Simulation summary

PW91 predicts that tetragonal intermetallic NiAg (P4/mmm) (remark: doubtful: it includes the strain energy of another functional's geometry) has an energy of mixing from Ni and Ag in the Fm-3m structure of 329.7 meV/atom.